First-principles data

Compound  Case  Method  Remark  Result
In-Ga-Zn oxide (amorphous, 2:1:1 metal atomic ratio)  O atom (neighbours In at 2.11 Å (which has 5 O), In at 2.12 Å (6 O), In at 2.21 Å (5 O), In at 2.32 Å (6 O)), defect-free, quenched sample 4  HSE06 ΔSCF on r2SCAN geometries  not checked against measurements; a learned potential made the glass  O 1s core-level binding energy shift relative to the O average in the defect-free film 0.14 eV
Si(111) surface with each outermost Si atom capped by one F atom  Cl atom (bonded to Si of the surface) of reacted HfCl4 (split into Cl3FHf (with F from the slab, on F) and Cl (on Si)), coverage 0.87 per nm²  PBEsol ΔSCF on r2SCAN+rVV10 geometries  not checked against measurements; an idealized termination; other products may be lower  Cl 2p3/2 core-level shift with respect to Hf-bound Cl in gaseous HfCl4 -0.87 eV
complex of Pt(CH2CHCH2)Cl with SiH2ClCH2CHCH2 formed when Pt(CH2CHCH2)2 and SiH2Cl2 exchange ligands in the gas phase  singlet  ωB97X-D3(BJ)  -  ΔS(298 K, 1 bar) relative to separated reactants -164.1 J/(mol K); net Hirshfeld charge on the first reactant moiety 0.32 e
interstitial O in a stack of amorphous SiO2 between W(110) electrodes with 1.8 more O per nm²  8.6 Å from the electrode's outer plane at interface 2, in the amorphous SiO2, 8.8×10¹³ per cm²  HSE06  one site in one model; a lone defect's would differ; only one void was searched; not checked against measurements  formation energy with EF at the electrode Fermi level, relative to O2 molecules 1.12 eV
Au adatom on Au-terminated fluorite AuAl2(100)  ideal cut, lowest-energy termination  RPBE + transition-state theory with r2SCAN vibrations  the same calculation in r2SCAN missed its lab check on pure metals' adatoms; its lowest form is Al vacancy plus Al adatom plus Au adatom; this ideal face wouldn't be stable in equilibrium  log10 of the single-defect diffusivity in cm² s⁻¹ at 300 °C -10.1
an O vacancy in amorphous In-Ga-Zn oxide (In:Ga:Zn = 10:1:1)  177-atom sample no. 6  HSE06  a learned potential made the glass; not checked against measurements; the RPA puts such levels lower in energy; corrected for the glass's own relaxation  EC − ε(+2/0) with each charge state at its lowest-energy site -0.52 eV
atomic H adsorbed on α-cristobalite SiO2(101) with 4.9 Si-CH3 per nm²  coverage 0.61 per nm²  r2SCAN+rVV10  at best metastable, as a reacted form is lower in r2SCAN+rVV10  sum of the net atomic Bader charges over the adsorbate 0.01 e; ΔE_vac on adsorption 0.02 eV; absolute value of the Hirshfeld magnetic moment on the adsorbate 0.83 μB
Si2N2O in non-crystalline form  reaction Si-O + HBr → Si-Br + H-O of one molecule with one Si-O bond, at one 1.62 Å bond picked for a low transition state, with the attacked Si bonded to 2 O and 2 N, and the leaving O to 2 Si at an angle of 120° to the bond, with the molecule beside it, before it reacts  r2SCAN+rVV10  a learned potential made the glass  distance of the departing oxygen atom from the attacked silicon atom 1.62 Å; distance from the molecule-derived Br to the attacked Si site 3.29 Å; distance between the attacking molecule's bromine and the transferring hydrogen 1.43 Å; distance of the transferred hydrogen atom from the leaving oxygen atom 2.70 Å